When hafnium diffusing by the vacancy mechanism in ditantalum carbide (P-3m1, trigonal) (substitutional on the Ta site, paired with V_Ta) is calculated with r²SCAN, the magnetic moment of Hf (at the transition state) is 0 μB, the relaxation volume (at the transition state) is -0.1 Å³, the shortest Hf-C distance (at the transition state) is 2.21 Å and the shortest Hf-Ta distance (at the transition state) is 2.79 Å.
When a substitutional germanium impurity at the aluminum site neighboring a substitutional yttrium impurity at the aluminum site (Ge_Al–Y_Al) in sapphire (aluminum(III) oxide) (charge 0, spin 1/2, about C3 symmetry, nucleus: Ge with 6 O at 1.98 to 2.12 Å, part of the defect and with the most spin) is calculated with HSE (remark: this charge is never the stable one; the isotropic part lacks core polarization), the isotropic ⁷³Ge hyperfine coupling a is -1651 MHz and the axial ⁷³Ge hyperfine coupling b (A∥ = a + 2b) is -0.42 MHz.
When *Ti(CH3)Cl → *Ti(CH3) + *Cl on the Si/Ti-terminated Ti5Si3(0001) facet is calculated with optB88-vdW//rev-vdW-DF2 (remark: the same calculation in rev-vdW-DF2 missed its lab check; the program warned about an electronic state), the activation barrier from the adsorbed reactant is 0.40 eV.
We ran rev-vdW-DF2 on (CH3)3CNH2* → CH3C(CH2)(CH3)NH2* + H* on Ru(0001) with 0.6 p-cymene molecules per nm² preadsorbed (1.59 nm² cell, cymene: p-cymene) and found that its C-H distance in the transition state (breaking bond) is 1.54 Å, its magnitude of the transition state's imaginary frequency (rigid slab) is 992 cm-1, its net Bader charge on the adsorbate in the transition state is -0.08 e and its zero-point correction to the forward barrier is -0.16 eV.
When a C atom (bonded to 3 H and C) of intact adsorbed EtSH on bare 4H-SiC(11-20) (coverage 0.93 per nm²) is calculated with HSE06 ΔSCF on r2SCAN+rVV10 geometries (remark: not checked against measurements; at best metastable, as a reacted form is lower), the core-level C 1s binding-energy shift (relative to C bonded to 3 H and C in gaseous EtSH) is -0.21 eV.
We ran HSE on a substitutional vanadium impurity at the gallium site in ZB gallium monoarsenide (charge 0, spin 1, about Td symmetry, nucleus: As with 4 Ga at 2.45 to 2.46 Å, 6.18 Å from the atom with the most spin, mean of 12 alike) (remark: the isotropic part lacks core polarization; in a test radical the isotropic part was over 25% off the all-electron value) and found that its principal ⁷⁵As hyperfine value (smallest in size) is -0.77 MHz, its principal ⁷⁵As hyperfine value (middle in size) is -0.80 MHz and its principal ⁷⁵As hyperfine value (largest in size) is -2.66 MHz.
When an O atom (bonded to 3 In and 1 Zn; 3.72 Å from the defect) at interstitial H (charge -1; as a hydroxyl; nearest metals In at 2.4 Å, In at 2.5 Å, Zn at 2.6 Å, In at 2.7 Å and In at 2.8 Å) in amorphous InZnO_x (In/Zn = 2/1) is calculated with r²SCAN (remark: such values missed their lab check; a learned potential made the glass; it may ionize in a larger cell; metals trap two of the electrons, and in HSE06 such forms are almost never as stable as charge +1; includes a lasting rearrangement of the glass), the quadrupole coupling C_Q of ¹⁷O is 2.76 MHz and the field-gradient asymmetry η is 0.50.
When an O atom (bonded to 2 Ga and 2 Zn; 3.38 Å from the defect) at interstitial H (charge +1; as a hydroxyl; nearest metals Ga at 2.4 Å, Ga at 2.8 Å, Ga at 2.8 Å, Zn at 2.8 Å and Ga at 2.9 Å) in amorphous indium gallium zinc oxide with an atomic ratio of In:Ga:Zn = 1:2:1 is calculated with LAK on r2SCAN geometries (remark: such values missed their lab check; a learned potential made the glass; includes a lasting rearrangement of the glass), the quadrupole coupling C_Q of ¹⁷O is 2.13 MHz.
When a Sn atom (in C6H18N3Sn; bonded to 3 N, and to O of the surface) of the adsorbed product of the step O-H* + Sn(NMe2)4 → O-Sn(NMe2)3* + HNMe2 on Si(100)-(2×1), with one OH and one H on each dimer, and every OH on the same side of the row (coverage 0.85 per nm²) is calculated with PBEsol ΔSCF on r2SCAN+rVV10 geometries (remark: not checked against measurements; the surface is metastable, as it has a lower form; the product may have lower forms; less sure, as electrons probably drifted into a level that the hole pulls down), the core-level Sn 3d5/2 binding-energy shift (relative to Sn bonded to 4 N in gaseous Sn(NMe2)4) is -0.12 eV.
We ran r2SCAN-D4/SMD//B3LYP-D4 on H2O2 oxidation of the Ge–Ge linkage of GeH2(GeH3)-GeH3 (a molecular model of germanium) in water (+1 explicit H2O, [etchant] = 1 M, one-step oxidation mechanism) (remark: this method missed its lab check; another saddle is lower in this method; ωB97M-V's barriers for Ge and SiGe are far above those from measured etch rates) and found that its Gibbs energy barrier at 25 °C (largest rise from the reactants or any minimum reached first) is 154.2 kJ/mol and its log10 of the Eyring rate per bond in s⁻¹ (25 °C, 1 mol/L of etchant) is -14.2.
When SiI3N(C(CH3)(NCH3))(CH3) adsorbed on Ni/Si-terminated NiSi(010) (axes b < a < c) is calculated with rev-vdW-DF2 (remark: a lower, chelated state may have been missed), the zero-point energy change on adsorption is -0.01 eV, the net Bader charge on the adsorbate is -1.20 e, the work function change on adsorption (one adsorbate per 1.73 nm²) is -0.58 eV and the highest harmonic wavenumber of the adsorbate is 3025 cm-1.
When the band of the antisymmetric C-H stretch of CH3 bonded to N (the 2nd highest in wavenumber of 3 such; 2 modes per cell) at the reacting site before the step O-H* + (O)2Hf(NEtMe)2* → (O)3Hf(NEtMe)* + HNEtMe (earlier: Hf(NEtMe)4 binds at O-H and loses NEtMe as HNEtMe, then the grafted group loses NEtMe as HNEtMe to another O-H) on amorphous SiO2 with 4.1 OH per nm² (1.5 nm² cell) is calculated with GGA-PBEsol (remark: one small patch, and a learned potential made the glass), the mean length of the stretching bonds is 1.108 Å.
We ran LAK on r2SCAN geometries on an O atom (bonded to 3 Ga; 3.57 Å from the defect) at an O vacancy holding one H (charge -1; as H on metal; the missing O was bonded to 1 Ga and 3 Zn; nearest metals Ga at 1.6 Å, Zn at 1.8 Å, Zn at 2.1 Å, Zn at 2.7 Å and Ga at 3.2 Å) in amorphous Ga-Zn oxide (Ga:Zn = 1:5) (remark: such values missed their lab check; a learned potential made the glass; metals trap two of the electrons, and in HSE06 such forms are almost never as stable as charge +1) and found that its quadrupole coupling C_Q of ¹⁷O is 4.28 MHz.
When fluorite CoSi2 Σ9 (221)[1-10] symmetric tilt grain boundary with Mn replacing Co (2.36 solute atoms/nm²) is calculated with PBEsol + Landauer transport (remark: the same calculation in r2SCAN missed its lab check on pure metals' clean boundaries; a lower, rearranged form isn't counted; what a magnetic solute adds depends strongly on the functional; the functionals differ on the solute's moment; may not be converged), the specific resistance added to the clean boundary's is -0.28 fΩ m², the specific resistance is 1.61 fΩ m², the mean electron reflection probability is 56.9 % and the Landauer conductance per area is 0.3533 ×10¹⁵ S/m².
When a substitutional titanium impurity at the gallium site (Ti_Ga) in beta-gallium sesquioxide (C2/m, monoclinic) (charge 0, spin 1/2, on the Ga site with 6 O at a mean 2.00 Å, about Cs symmetry, nucleus: O with 2 Ga at 1.84 Å and 1 Ti at 1.96 Å, 1.96 Å from the atom with the most spin) is calculated with DD-PBE0 on HSE06 geometries, the isotropic ¹⁷O hyperfine coupling a is 3.93 MHz, the axial ¹⁷O hyperfine coupling b (A∥ = a + 2b) is 0.59 MHz, the quadrupole coupling eQVzz/h of ¹⁷O is 5.13 MHz and the net spin on the atom (in its Voronoi cell) is -0.004 electrons.
We ran ωB97M-V/C-PCM//B3LYP-D4 on Ge–Si bond cleavage in Ge(SiH3)(OH)F-SiH3 (a cluster model of SiGe) by OH⁻ in aqueous solution (associative pathway, 3 additional explicit waters, etchant concentration 1 mol/L) (remark: this method missed its lab check) and found that its Gibbs energy of the product complex relative to the separated reactants (25 °C) is -60.8 kJ/mol.